Calculated properties

cubic Co₃MnN (space group Pm3̄m); DFT-r2SCAN; magnetic moment: 1.69 μB/atom
cubic AuCuLiSi (space group F4̄3m); DFT-r2SCAN; magnetic moment: 0.00 μB/atom
vacancy-ordered double perovskite dipotassium hexachloropalladate (space group Fm3̄m); DFT-r2SCAN; magnetic moment: 0.00 μB/atom
tetragonal Cl₃CrRb (space group I4/mcm); r²SCAN+U+rVV10; magnetic moment: 0.80 μB/atom
LiInHfO4 (space group Imma); DFT-r2SCAN; magnetic moment: 0.00 μB/atom
orthorhombic F₇HfSrTl (space group Cmcm); DFT-r2SCAN; magnetic moment: 0.00 μB/atom
Li4CuCl5 (space group P2/m); DFT-PBEsol; magnetic moment: 0.00 μB/atom
monoclinic sodium metathioantimonite; DFT-r2SCAN; magnetic moment: 0.00 μB/atom
rhombohedral AlH₆O₁₂U₃ (space group R3̄); DFT-r2SCAN; magnetic moment: 0.00 μB/atom
CaAl2 (space group P6/mmm); DFT-r2SCAN; magnetic moment: 0.00 μB/atom
triclinic Co₇Fe₄Mn₄Si₅ (space group P1); DFT-r2SCAN; magnetic moment: 1.15 μB/atom
FeTa2S6 (space group Cm); r²SCAN+rVV10; magnetic moment: 0.00 μB/atom
orthorhombic Au₃Lu (space group Pmmn); DFT-r2SCAN; magnetic moment: 0.00 μB/atom
HgWO4 (space group C2/c); DFT-PBE; magnetic moment: 0.00 μB/atom
SrMg4SiSb2 (space group R-3m); DFT-r2SCAN; magnetic moment: 0.00 μB/atom
orthorhombic BaCu₂P₄ (space group Fddd); DFT-r2SCAN; magnetic moment: 0.00 μB/atom
triclinic AuF₅Li₂ (space group P1̄); DFT-r2SCAN; magnetic moment: 0.00 μB/atom
monoclinic Cl₆CrTl₂V (space group C2); DFT-r2SCAN; magnetic moment: 0.00 μB/atom
cubic Al₂EuLaO₆ (space group Fm3̄m); DFT-r2SCAN; magnetic moment: 0.60 μB/atom
rhombohedral CoKO₄V (space group R3̄); r²SCAN+U+rVV10; magnetic moment: 0.00 μB/atom
BaCaSi (space group Pnma); DFT-r2SCAN; magnetic moment: 0.00 μB/atom
VW2Os (space group P42/mmc); DFT-r2SCAN; magnetic moment: 0.00 μB/atom
rhombohedral AgCl₆Sb (space group R3̄); DFT-PBE; magnetic moment: 0.00 μB/atom
hexagonal Al₃BC₃ (space group P6₃); DFT-r2SCAN; magnetic moment: 0.00 μB/atom
rhombohedral BeK₄Sb₂ (space group R3̄m); DFT-r2SCAN; magnetic moment: 0.00 μB/atom
monoclinic Mn₂O₄V (space group Cm); r²SCAN+U; magnetic moment: 0.86 μB/atom
tetragonal B₂Cr₂Mn (space group P4/mbm); DFT-PBE; magnetic moment: 0.00 μB/atom
Sr2LuTaO6 (space group Fm-3m); DFT-r2SCAN; magnetic moment: 0.00 μB/atom
monoclinic F₄HgTaTi₄ (space group Cm); r²SCAN+rVV10; magnetic moment: 0.00 μB/atom
B2 ScZn (space group Pm3̄m); DFT-r2SCAN; magnetic moment: 0.00 μB/atom
orthorhombic H₆PtSr₂ (space group Cmce); DFT-PBEsol; magnetic moment: 0.00 μB/atom
orthorhombic AgCuK₂O₄ (space group Immm); DFT-r2SCAN; magnetic moment: 0.00 μB/atom